{"formula": "CsKHfF6", "sg": "P3m1, no. 156", "case": "ε_biax = -1.2% in the (0001) plane", "xc": "HSE06@PBE", "calculated smallest direct gap [eV]": 9.587}
{"formula": "NaSnN", "sg": "P6_3mc, no. 186", "xc": "GW (G0W0 from PBE)", "calculated smallest direct gap [eV]": 1.867}
{"formula": "ordered Sc0.5In0.5N", "sg": "R-3m, no. 166", "case": "uniaxial [0001] strain of +3%", "xc": "PBE", "calculated smallest direct gap [eV]": 1.981}
{"formula": "Ca4NSbBr2", "sg": "I-4m2", "case": "at 4 GPa", "xc": "PBE0@PBE", "calculated smallest direct gap [eV]": 2.968}
{"formula": "LuScTa2O8", "sg": "P2, no. 3", "case": "ε_biax = -1.5% in the (001) plane", "xc": "r²SCANh", "calculated smallest direct gap [eV]": 5.624}
{"formula": "NaZnBO3", "sg": "C2/c, no. 15", "xc": "HSE06@PBE", "calculated smallest direct gap [eV]": 4.928}
{"formula": "AuAlC2O6", "sg": "R-3", "xc": "LDA", "calculated smallest direct gap [eV]": 1.545}
{"formula": "GeSSe", "case": "two-dimensional structure, cell parameters taken from SnSSe", "xc": "HSE06", "calculated smallest direct gap [eV]": 1.408}